{"formula": "WAg₂S₄", "sg": "#121", "xc": "HSEsol", "total magnetic moment per atom [μB/atom]": 0.00}
{"formula": "Cd2SeS", "sg": "I-42d", "xc": "HSE06 hybrid DFT", "theoretical energy band gap [eV]": 1.74}
{"formula": "RhAgRb₂Br₆", "sg": "#164", "xc": "r2SCAN+rVV10", "total magnetic moment per atom [μB/atom]": 0.00}
{"formula": "Ca5Sn3", "sg": "I4/mcm", "xc": "r2SCAN meta-GGA", "density ρ [g/cm^3]": 3.61, "energy relative to the most stable decomposition products [meV per atom]": 6, "cohesive energy per atom [eV atom⁻¹]": 3.28, "DOS(EF) [per eV per atom]": 0.25}
{"formula": "ZnFe₃C", "sg": "#166", "xc": "r2SCAN meta-GGA", "theoretical energy band gap [eV]": 0.00}
{"formula": "Zn₆RuSc", "sg": "#225", "xc": "DFT (PBE)", "maximum local magnetic moment [μB]": 0.40, "μ_0M_s [T]": 0.11, "magnitude of the spin polarisation of the Fermi-level density of states [%]": 0.0, "ferromagnetic stabilization energy relative to the lowest competing magnetic order [meV per magnetic atom]": 24}
{"formula": "PbSr₂", "sg": "#62", "xc": "HSE06 hybrid DFT", "theoretical energy band gap [eV]": 0.28}
{"formula": "LuLiGe", "sg": "#189", "xc": "r2SCAN meta-GGA", "mean atomic volume [Å3/atom]": 19.0}
{"formula": "Cu6ScO8", "sg": "Fm-3m", "xc": "r2SCAN meta-GGA", "maximum local magnetic moment [μB]": 0.54, "μ_0M_s [T]": 0.06, "magnitude of the spin polarisation of the Fermi-level density of states [%]": 4, "ferromagnetic stabilization energy relative to the lowest competing magnetic order [meV per magnetic atom]": -51}
{"formula": "LuCs₃Br₆", "sg": "#14", "xc": "DFT (PBE)", "total magnetic moment per atom [μB/atom]": 0.00}
{"formula": "Al₂ReNbLi₂", "sg": "#129", "case": "spin polarisation off", "xc": "r2SCAN meta-GGA", "mean atomic volume [Å3/atom]": 17.0}
{"formula": "PaLi₈O₆", "sg": "#148", "xc": "r2SCAN+rVV10", "density ρ [g/cm^3]": 4.34, "cohesive energy per atom [eV atom⁻¹]": 4.81}